DFT results

crystal; case; functional; remark; thermochemical reaction threshold ΔE(0 K) [eV]
the gas-phase dissociative electron attachment e⁻ + BH(OEt) → BH + OEt⁻; -; r2SCAN-D4//ωB97X-D3(BJ); not checked against measurements; 3.87
the gas-phase ion-pair formation e⁻ + 2-C4F6 → CF3CC⁻ + CF3⁺ + e⁻; parent molecule: hexafluoro-2-butyne; CCSD(T)//ωB97X-D3(BJ); not checked against measurements; 10.37
gas-phase dissociative electron attachment e⁻ + GeH3(NEt2) → GeH3 + NEt2⁻; -; B2GP-PLYP-D3(BJ)//ωB97X-D3(BJ); not checked against measurements; 2.35
the gas-phase dissociative electron attachment e⁻ + SiH(vinyl) → SiH + C2H3⁻; -; r2SCAN-D4//ωB97X-D3(BJ); not checked against measurements; 2.92